First-principles data

non-bridging O with a dangling bond, bonded to one Si, near the SiO₂/Si(001) interface of model 4, 7.4 Å into the amorphous SiO2 from interface 1, Fermi level at the VBM of Si, against H2 molecules by r2SCAN (remark: one site in one model; not checked against measurements) -> E_f from the H-passivated site, q = -1 2.88 eV
zinc-blende AlAs, point defect Niᵢ by r2SCAN with HSE06 band edges (remark: a lower state may be missing) -> zero-phonon line for electron capture in charge state +1 1.48 eV, Franck–Condon shift for electron capture at charge +1 0.19 eV, average phonon energy for electron capture in charge state +1 41 meV, lower limit of the Huang-Rhys parameter for electron capture at q = +1 4.6, classical electron capture barrier ΔEb (initial charge +1) 2.23 eV, luminescence band width at 300 K for capture of an electron by the defect with charge +1 0.25 eV
a free-standing (100) film of 6 cation layers cut from non-polar orthorhombic (Pbcn) ZrO2, indexed on a 5.0 × 5.6 × 5.2 Å cell, bare by HSE06 on r2SCAN+rVV10 geometries (remark: not checked against measurements; the Pbcn crystal isn't quite a minimum; it may have no barrier to the lower form; only metastable; the k-mesh can miss a band edge) -> electron affinity χ referenced to the bulk CBM on the side with the higher vacuum level 2.70 eV, electron affinity from the bulk CBM at the surface with the lower vacuum level 2.70 eV
amorphous WO₃ with 4.1 × 10¹⁴ OH/cm² (model of W native oxide), MoO2Cl2 adsorbed on a full inhibitor layer of bis(dimethylamino)dimethylsilane (bound by SiMe2(NMe2)2 + 2 H* → SiC4H13N* + C2H7N; 2.0 per nm²), less one molecule per cell,, 1.46 nm² cell by transition-state theory on optB88-vdW//r2SCAN+rVV10 (remark: not checked against measurements; one patch of a glass that a learned potential made; with estimated vibrations) -> Arrhenius desorption activation energy of the intact molecule at 400 °C 1.31 eV, log10(k_des/s⁻¹) for molecular desorption at 250 °C 5.2, log10(k_des/s⁻¹) for molecular desorption at 400 °C 8.0, log10(k_des/s⁻¹) for molecular desorption at 550 °C 9.8